DFT results

- Ag$_2$TeI$_6$ (P-31m): PBEsol+D3 theoretical lowest direct band-gap energy E$_{dir}$ 1.030 eV
- Al3BP3As (Pmm2), (100) surface, 9.2 Å film: HSE06 theoretical lowest direct band-gap energy E$_{dir}$ 1.450 eV
- ordered Cd$_{0.8}$Zn$_{0.2}$Se$_{0.2}$Te$_{0.8}$ (R3m), (11-20) surface, 4.5 Å thin film: PBEsol theoretical lowest direct band-gap energy E$_{dir}$ 1.990 eV
- Ga2AlNAs2 (Cm), (010) surface, 3.7 Å film: r2SCAN theoretical lowest direct band-gap energy E$_{dir}$ 2.702 eV
- InSbSnS (R3m), (11-20) surface, 9.5 Å thin film: HSE06 theoretical lowest direct band-gap energy E$_{dir}$ 1.209 eV
- Ra$_2$GeO$_4$ (I4/mmm), (001) surface, 13.3 Å thin film: HSE06 theoretical lowest direct band-gap energy E$_{dir}$ 3.034 eV
- CsThS$_2$F (P2$_1$/m), (010) surface, 10.4 Å thin film: HSEsol theoretical lowest direct band-gap energy E$_{dir}$ 2.853 eV
- ordered Sc$_{0.25}$In$_{0.5}$Al$_{0.25}$N (I-4), (100) surface, 4.8 Å thin film: PBEsol theoretical lowest direct band-gap energy E$_{dir}$ 0.834 eV